Simulation summary

[DFT (PBEsol)] ε-TiH2 (space group I4/mmm), -0.5% biaxial strain in the (110) plane: density of states N(E) averaged over approximately EF ± 0.2 eV = 0.359 states/eV per atom, average band velocity magnitude at EF = 2.503 10⁵ m/s, E_strained − E_unstrained = 0.078 meV/atom, mean in-plane stress σ∥ (positive = tensile) = -0.491 GPa
[DFT (r2SCAN)] CdIn2GeO6 (space group P-6m2), on the lattice of ZnIn2GeO6: density of states N(E) averaged over approximately EF ± 0.2 eV = 0.085 states/eV per atom
[DFT (r2SCAN)] RuSi2 (space group No. 225), using the CoSi2 cell parameters: density of states N(E) averaged over approximately EF ± 0.2 eV = 0.556 states/eV per atom
[DFT (PBEsol)] MgGeSb2 (space group No. 160), using the MgSnSb2 cell parameters: density of states N(E) averaged over approximately EF ± 0.2 eV = 0.396 states/eV per atom, average band velocity magnitude at EF = 3.449 10⁵ m/s
[DFT (PBEsol)] HfTiIr2Si4 (space group No. 6), -1% (001) biaxial strain: density of states N(E) averaged over approximately EF ± 0.2 eV = 0.550 states/eV per atom, E_strained − E_unstrained = 2.476 meV/atom, mean in-plane stress σ∥ (positive = tensile) = -2.716 GPa
[optB88-vdW] NbMoS2Se2 (space group No. 156), using the TiMoS2Se2 cell parameters: density of states N(E) averaged over approximately EF ± 0.2 eV = 0.488 states/eV per atom
[DFT (PBEsol)] Ba2GaSbS6 (space group Fm-3m): density of states N(E) averaged over approximately EF ± 0.2 eV = 0.453 states/eV per atom
[WC] NbS2, 2D form: density of states N(E) averaged over approximately EF ± 0.2 eV = 0.625 states/eV per atom
[DFT (PBE)] Mo2PtNiSi4 (space group No. 6), using the Ti2PtNiSi4 cell parameters: density of states N(E) averaged over approximately EF ± 0.2 eV = 0.776 states/eV per atom
[PBEsol+D3(BJ)] Bi2Te3-type In2Te3: density of states N(E) averaged over approximately EF ± 0.2 eV = 0.281 states/eV per atom
[DFT (r2SCAN)] TiWCo6 (space group P-6m2): density of states N(E) averaged over approximately EF ± 0.2 eV = 0.846 states/eV per atom
[DFT (PBEsol)] Pb4C3Ge (space group No. 115), +2% (001) biaxial strain: density of states N(E) averaged over approximately EF ± 0.2 eV = 0.191 states/eV per atom, mean in-plane stress σ∥ (positive = tensile) = 1.876 GPa